First-principles data

orthorhombic Li5AsS4Br2 (space group Amm2) by HSE06 → calculated E_gap 3.22 eV
triclinic Li6TcO6 (space group P-1) by HSE06 → calculated E_gap 1.34 eV
C6H8CuN6O8 (space group P21/c) by HSE06 → calculated E_gap 3.73 eV
monoclinic C9H16N2O7S (space group P21) by HSE06 → calculated E_gap 4.92 eV
triclinic ordered TeIBr (space group P1) by HSE06 → calculated E_gap 1.75 eV
cubic Nb6AuAl (space group Pm-3) by r2SCAN → calculated E_gap 0.00 eV
orthorhombic Ba2FeNi2N2 (space group Cmce) by HSE06 → calculated E_gap 0.00 eV
tetragonal SrEuH2Br2 (space group P4mm) by HSE06 → calculated E_gap 2.79 eV
trigonal PdRu2O6 (space group P321) by r2SCAN → calculated E_gap 0.00 eV
triclinic C32H30Cu2N6O6 (space group P-1) by r²SCAN+rVV10 → calculated E_gap 1.83 eV
trigonal Cs3Ag2CdCl9 (space group P-3m1) by r²SCAN+rVV10 → calculated E_gap 0.00 eV
triclinic C16H28N10O10Zn (space group P-1) by HSE06 → calculated E_gap 5.01 eV
Li2NiCr3O8 (space group R-3m) by r²SCAN+U → calculated E_gap 0.00 eV
orthorhombic LiAgHgBr4 (space group Imma) by r²SCAN+rVV10 → calculated E_gap 1.11 eV
tetragonal Sr2RuN2 (space group I4/mmm) by HSE06 → calculated E_gap 0.00 eV
tetragonal YIrPdGe2 (space group I-4m2) by HSE06 → calculated E_gap 0.00 eV
K2PbZn2Se4 (space group C2/m) by HSE06 → calculated E_gap 2.03 eV
Pu(HF2)F3 (space group C2/c) by HSE06 → calculated E_gap 3.92 eV
Sc2PdGa9 (space group P4/mmm) by r2SCAN → calculated E_gap 0.00 eV
orthorhombic Nb2MnB2 (space group Immm) by r2SCAN → calculated E_gap 0.00 eV
trigonal Ba3Pd2ThO9 (space group P-3m1) by HSE06 → calculated E_gap 1.82 eV
CsTl2Sb2Cl9 (space group P-3m1) by HSE06 → calculated E_gap 2.67 eV
orthorhombic Pd2PtAg5 (space group Pbam) by r2SCAN → calculated E_gap 0.00 eV
orthorhombic CoPa2ZrS5 (space group Cmc21) by HSE06 → calculated E_gap 0.00 eV